Within r2SCAN on HSE06 geometries, a complex of substitutional W on the Hf site and substitutional Ba on the Hf site (W_Hf–Ba_Hf) in monoclinic hafnium oxide (defect charge +1, electron spin 1/2, point symmetry ~C1) (remark: a lower, rearranged state exists) is found to have an integrated spin density summed over all Ba sites of 0.02 electrons, an integrated spin density summed over all Hf sites of -0.03 electrons, an integrated spin density summed over all O sites of 1.00 electrons and an integrated spin density summed over all W sites of 0.00 electrons.